Computed values

* Si(CH2Cl)(CH3)2-OSiH3 (cluster model of a silylated oxide or low-k film) undergoing Si-O bond cleavage by HF in water, associative pathway, 3 additional explicit waters, etchant concentration 1 mol/L: ωB97M-V/SMD//B3LYP-D4 (remark: this method missed its lab check) Gibbs energy barrier at 25 °C (largest rise from the reactants or any minimum reached first) 99.8 kJ/mol, log10 of the Eyring rate per bond in s⁻¹ (25 °C, 1 mol/L of etchant) -4.7, log10 of the second-order Eyring rate constant per bond in L mol⁻¹ s⁻¹ (25 °C, dilute limit) -4.7
* H3O⁺-assisted cleavage of the Si–N bond of Si(NH2)2(OH)-NH2 (a Si3N4 model cluster) by H3PO4 in water, associative mechanism, 3 additional explicit waters, preformed etchant complex at 1 mol/L: LC-ωPBE-D3(BJ)/SMD//B3LYP-D4 (remark: this method missed its lab check; ωB97M-V's Si-N barriers are far below those from measured etch rates) Gibbs energy barrier at 25 °C (largest rise from the reactants or any minimum reached first) 48.1 kJ/mol, log10 of the Eyring rate per bond in s⁻¹ (25 °C, 1 mol/L of preassociated etchant) 4.4